Simulation summary

RPBE predicts that a 2D sheet of MnBi$_{2}$Te$_{4}$ (strained +1% along both in-plane axes) has an ionization potential of 4.78 eV.
PBEsol predicts that a 2D sheet of ordered SnS$_{1.5}$Se$_{0.5}$ (+1.5% uniaxial strain along the shortest lattice vector) has an ionization potential of 6.28 eV.